CH3CH2I* → CH2CH2I* + H* on Ru(0001) precovered with 5.9 CH3/nm² (slab cell with a surface area of 1.02 nm²) was studied in rev-vdW-DF2 (remark: this method missed its lab check on clean surfaces' barriers; the saddle is mainly another motion than the bond's breaking; further bonds break past the saddle; the top lies below the separated reactants or products), where its activation barrier relative to the adsorbed reactant equals 0.00 eV. Within RPBE//rev-vdW-DF2, the dissociation of adsorbed SiH2N(CH3)2 into adsorbed SiHN(CH3)2 and H on Mo(321) is found to have an activation barrier relative to the adsorbed reactant of 0.12 eV.